{"compound": "SnTe4Y5", "space_group": "I4/m, No. 87", "method": "MS-B86bl", "N(E) within ~0.4 eV of E_F [states/eV per atom]": 0.463}
{"compound": "MoP2", "space_group": "Cmc21, No. 36", "system": "In incorporated on the Mo sublattice, 12.5% In substitution", "method": "MN15-L", "N(E) within ~0.4 eV of E_F [states/eV per atom]": 0.229}
{"compound": "AsS3Sc4", "space_group": "I4/mmm, No. 139", "system": "neutral S monovacancy (site 1 of 2), supercell size: 32 atoms", "method": "PBEsol", "N(E) within ~0.4 eV of E_F [states/eV per atom]": 0.484}
{"compound": "B2NRh2Sr", "space_group": "I4/mmm, No. 139", "system": "neutral B monovacancy, supercell size: 30 atoms", "method": "r2SCAN+SOC", "N(E) within ~0.4 eV of E_F [states/eV per atom]": 0.461}
{"compound": "TiAu4", "space_group": "I4/m", "method": "r²SCAN", "remark": "doubtful: the average over energy may be far from the value at the Fermi level itself, and can even change the other way", "N(E) within ~0.4 eV of E_F [states/eV per atom]": 0.718}
{"compound": "Co2MoNbSi2", "space_group": "Pmn21, No. 31", "method": "LDA", "N(E) within ~0.4 eV of E_F [states/eV per atom]": 0.645}
{"compound": "AuPdZr2", "space_group": "P4/mmm, No. 123", "system": "Hg incorporated on the Au sublattice, 1 in every 8 substituted", "method": "optB88-vdW", "N(E) within ~0.4 eV of E_F [states/eV per atom]": 0.992}
{"compound": "Al5NbTi4", "space_group": "Cm, No. 8", "system": "neutral Ti monovacancy (next to 9 Al and 3 Ti), supercell size: 30 atoms", "method": "r2SCAN+D3(BJ)-ATM", "N(E) within ~0.4 eV of E_F [states/eV per atom]": 0.733}
{"compound": "CN5Nb4Ta2", "space_group": "C2/m, No. 12", "system": "neutral Nb monovacancy (next to 6 N), supercell size: 36 atoms", "method": "r2SCAN+SOC", "N(E) within ~0.4 eV of E_F [states/eV per atom]": 0.279}
{"compound": "In2NY6", "space_group": "Fm-3m, No. 225", "system": "Tl incorporated on the In sublattice, 1 in every 8 substituted", "method": "PBEsol", "remark": "doubtful", "N(E) within ~0.4 eV of E_F [states/eV per atom]": 0.708}
{"compound": "TaNbC2", "space_group": "P31m", "system": "neutral Nb interstitial, 36-atom cell", "method": "PBEsol", "N(E) within ~0.4 eV of E_F [states/eV per atom]": 0.479}
{"compound": "As2NiU", "space_group": "P4/nmm, No. 129", "system": "neutral interstitial As, supercell size: 32 atoms", "method": "N12", "N(E) within ~0.4 eV of E_F [states/eV per atom]": 1.444, "M_tot per cell [Bohr magnetons]": 0.020, "largest atomic spin magnetic moment [Bohr magnetons]": 1.829}
{"compound": "CdPPt5", "space_group": "P4/mmm, No. 123", "system": "Ga incorporated on the Cd sublattice, 1 in every 4 substituted", "method": "PBEsol", "N(E) within ~0.4 eV of E_F [states/eV per atom]": 0.392}
{"compound": "Hf3MoC3N", "space_group": "Amm2", "method": "MS-PBEl", "N(E) within ~0.4 eV of E_F [states/eV per atom]": 0.317}
{"compound": "CuSbSr", "space_group": "P63/mmc, No. 194", "method": "BLYP", "N(E) within ~0.4 eV of E_F [states/eV per atom]": 0.146}
{"compound": "Ag3Hg", "space_group": "Pm-3m", "method": "OFR2", "N(E) within ~0.4 eV of E_F [states/eV per atom]": 0.279}
{"compound": "As2C2MnTi3", "space_group": "P3m1, No. 156", "method": "AM05", "N(E) within ~0.4 eV of E_F [states/eV per atom]": 0.466, "spin polarization near E_F [%]": 1.27, "largest atomic spin magnetic moment [Bohr magnetons]": 1.891}
{"compound": "In2Rh", "space_group": "I4/mcm, No. 140", "system": "neutral interstitial B atom, supercell size: 24 atoms", "method": "PBEsol", "N(E) within ~0.4 eV of E_F [states/eV per atom]": 0.466}
{"compound": "L10 AuCu", "space_group": "P4/mmm, No. 123", "method": "optB88-vdW", "N(E) within ~0.4 eV of E_F [states/eV per atom]": 0.292}
{"compound": "Al6CuLa2Si4", "space_group": "R-3m, No. 166", "system": "Sr incorporated on the La sublattice, 1 in every 8 substituted", "method": "PBEsol", "N(E) within ~0.4 eV of E_F [states/eV per atom]": 0.284}
{"compound": "Mo3Nb2Se10", "system": "free-standing 2D crystal", "method": "HISS", "N(E) within ~0.4 eV of E_F [states/eV per atom]": 0.106}
{"compound": "Sr2PdGa10", "space_group": "I4/mmm", "method": "HSE06", "N(E) within ~0.4 eV of E_F [states/eV per atom]": 0.226}
{"compound": "Zr3NbCo8", "space_group": "Cm", "system": "neutral Zr vacancy (next to 12 Co and 4 Zr), 36-atom cell", "method": "HSE06", "N(E) within ~0.4 eV of E_F [states/eV per atom]": 0.799}
{"compound": "AgAu4Ga2La", "space_group": "R-3m, No. 166", "system": "Cd incorporated on the Ag sublattice, 1 in every 4 substituted", "method": "r2SCAN+SOC", "N(E) within ~0.4 eV of E_F [states/eV per atom]": 0.358}